gaseous MoFCl, name: chlorofluoromolybdenum; binary-encounter-Bethe (BEB) theory on Hartree-Fock orbitals with an ωB97M-V threshold (remark: not checked against measurements; Hartree-Fock's electronic state may differ from DFT's); total ionisation cross section σ_ion for 70 eV electrons: 8.60 Å²; total ionisation cross section σ_ion for 100 eV electrons: 8.52 Å²; total ionisation cross section σ_ion for 200 eV electrons: 7.01 Å²; total ionisation cross section σ_ion for 500 eV electrons: 4.26 Å²; total ionisation cross section σ_ion for 1000 eV electrons: 2.62 Å²
gaseous RuO, name: ruthenium monoxide; binary-encounter-Bethe (BEB) theory on Hartree-Fock orbitals with an ωB97M-V threshold (remark: not checked against measurements; Hartree-Fock's electronic state may differ from DFT's); total ionisation cross section σ_ion for 70 eV electrons: 6.85 Å²; total ionisation cross section σ_ion for 100 eV electrons: 6.82 Å²; total ionisation cross section σ_ion for 200 eV electrons: 5.70 Å²; total ionisation cross section σ_ion for 500 eV electrons: 3.52 Å²; total ionisation cross section σ_ion for 1000 eV electrons: 2.18 Å²
gaseous VBr3, name: vanadium tribromide; binary-encounter-Bethe (BEB) theory on Hartree-Fock orbitals with an ωB97M-V threshold (remark: not checked against measurements; its ionization threshold is unsure; Hartree-Fock's electronic state may differ from DFT's); total ionisation cross section σ_ion for 70 eV electrons: 14.4 Å²; total ionisation cross section σ_ion for 100 eV electrons: 13.6 Å²; total ionisation cross section σ_ion for 200 eV electrons: 10.4 Å²; total ionisation cross section σ_ion for 500 eV electrons: 5.97 Å²; total ionisation cross section σ_ion for 1000 eV electrons: 3.59 Å²
gaseous GaS, name: gallium monosulfide; binary-encounter-Bethe (BEB) theory on Hartree-Fock orbitals with an ωB97M-V threshold (remark: not checked against measurements); total ionisation cross section σ_ion for 70 eV electrons: 7.44 Å²; total ionisation cross section σ_ion for 100 eV electrons: 6.90 Å²; total ionisation cross section σ_ion for 200 eV electrons: 5.24 Å²; total ionisation cross section σ_ion for 500 eV electrons: 3.10 Å²; total ionisation cross section σ_ion for 1000 eV electrons: 1.93 Å²